First-principles data

Task: estimate the r²SCAN result for RbLiB2H8 in Cmc2_1.
Answer: electron density of states mass 0.68 m_e, effective density of conduction states at 300 K 1.4e+19 per cm³, distance to the next conduction band 0.97 eV, hole mass 8.9 m_e, hole density of states mass 15 m_e and effective density of valence states at 300 K 1.4e+21 per cm³

Task: estimate the r2SCAN+rVV10 result for C4H20FO4P in I41/a.
Answer: electron density of states mass 0.54 m_e, effective density of conduction states at 300 K 1e+19 per cm³, distance to the next conduction band 1.04 eV, hole density of states mass 40 m_e, effective density of valence states at 300 K 6.5e+21 per cm³ and distance to the next valence band 0.00 eV

Q: What does r2SCAN+rVV10 give for MgHg2Cd2Te5 in I-4m2?
A: The electron density of states mass is 0.077 m_e, the effective density of conduction states at 300 K is 5.3e+17 per cm³, the distance to the next conduction band is 1.53 eV, the hole mass is 0.65 m_e, the hole density of states mass is 1.4 m_e and the effective density of valence states at 300 K is 4e+19 per cm³.

Q: What does r²SCAN give for ScAuS2 in P2/c?
A: The electron density of states mass is 1.1 m_e, the effective density of conduction states at 300 K is 2.9e+19 per cm³, the distance to the next conduction band is 0.00 eV, the hole mass is 0.62 m_e, the hole density of states mass is 1.1 m_e and the effective density of valence states at 300 K is 3e+19 per cm³.

Task: estimate the r2SCAN+rVV10 result for GaMg2AgSe4 in I-42m.
Answer: electron density of states mass 0.18 m_e, effective density of conduction states at 300 K 1.9e+18 per cm³, distance to the next conduction band 1.17 eV, hole mass 2.0 m_e, hole density of states mass 3.7 m_e and effective density of valence states at 300 K 1.8e+20 per cm³

Q: What does r²SCAN give for LiUO2(PO4) in P-1?
A: The electron density of states mass is 25 m_e, the effective density of conduction states at 300 K is 3.2e+21 per cm³, the distance to the next conduction band is 0.16 eV, the hole mass is 4.9 m_e, the hole density of states mass is 4.6 m_e and the effective density of valence states at 300 K is 2.5e+20 per cm³.

Q: What does r2SCAN+U give for MoGaSr4O8 in Cmmm?
A: The electron density of states mass is 3.2 m_e, the effective density of conduction states at 300 K is 1.4e+20 per cm³, the distance to the next conduction band of its spin is 0.08 eV, the hole mass is 33 m_e, the hole density of states mass is 15 m_e and the effective density of valence states at 300 K is 1.4e+21 per cm³.

Q: What does r2SCAN+rVV10 give for NaRbS in P4/nmm?
A: The electron density of states mass is 0.30 m_e, the effective density of conduction states at 300 K is 4.2e+18 per cm³, the distance to the next conduction band is 0.96 eV, the hole mass is 2.3 m_e, the hole density of states mass is 3.9 m_e and the effective density of valence states at 300 K is 1.9e+20 per cm³.

Q: What does r2SCAN+rVV10 give for C5H5N3OS in P2_1/c?
A: The electron density of states mass is 2.1 m_e, the effective density of conduction states at 300 K is 7.8e+19 per cm³, the distance to the next conduction band is 0.00 eV, the hole mass is 8.8 m_e, the hole density of states mass is 11 m_e and the effective density of valence states at 300 K is 8.7e+20 per cm³.

Q: What does r²SCAN give for ZnCaNa2As2 in Pmc2_1?
A: The electron density of states mass is 0.11 m_e, the effective density of conduction states at 300 K is 8.9e+17 per cm³, the distance to the next conduction band is 0.82 eV, the hole mass is 0.53 m_e, the hole density of states mass is 1.7 m_e and the effective density of valence states at 300 K is 5.7e+19 per cm³.

Task: estimate the r2SCAN+rVV10 result for SrBaSeF2 in P4mm.
Answer: electron density of states mass 0.48 m_e, effective density of conduction states at 300 K 8.4e+18 per cm³, distance to the next conduction band 0.92 eV, hole mass 1.3 m_e, hole density of states mass 4.4 m_e and effective density of valence states at 300 K 2.3e+20 per cm³

Task: estimate the r2SCAN+rVV10 result for CH4MoN2O4 in P2/c.
Answer: electron density of states mass 16 m_e, effective density of conduction states at 300 K 1.6e+21 per cm³, distance to the next conduction band 0.00 eV, hole mass 4.5 m_e, hole density of states mass 4.0 m_e and effective density of valence states at 300 K 2e+20 per cm³

Task: estimate the r2SCAN+rVV10 result for PaBa2RbS5 in Immm.
Answer: electron density of states mass 7.6 m_e, effective density of conduction states at 300 K 5.3e+20 per cm³, distance to the next conduction band 0.01 eV, hole mass 1.5 m_e, hole density of states mass 4.0 m_e and effective density of valence states at 300 K 2e+20 per cm³

Q: What does r2SCAN+U give for SrMn2P4O14 in P-1?
A: The electron density of states mass is 4.9 m_e, the effective density of conduction states at 300 K is 2.7e+20 per cm³, the distance to the next conduction band of its spin is 0.38 eV, the hole mass is 17 m_e, the hole density of states mass is 9.3 m_e and the effective density of valence states at 300 K is 7.1e+20 per cm³.

Task: estimate the r²SCAN result for BaCsSbF6 in P3.
Answer: electron density of states mass 4.3 m_e, effective density of conduction states at 300 K 2.3e+20 per cm³, distance to the next conduction band 0.24 eV, hole mass 9.5 m_e, hole density of states mass 15 m_e and effective density of valence states at 300 K 1.4e+21 per cm³

Task: estimate the r2SCAN+rVV10 result for C14H8N2O4 in Pc.
Answer: electron density of states mass 8.3 m_e, effective density of conduction states at 300 K 6e+20 per cm³, distance to the next conduction band 0.00 eV, hole mass 3.0 m_e, hole density of states mass 7.0 m_e and effective density of valence states at 300 K 4.7e+20 per cm³